crystal; space group; case; method; remark; ΔHf [eV/atom]
SnGeSe4; #10; two-dimensional structure, 1-layer-thick film; PET-OMat-S (machine-learned potential); doubtful: it includes the strain energy of another functional's geometry; -0.21
CoNiAl2; Pmma; -; GGA-PBEsol; -; -0.64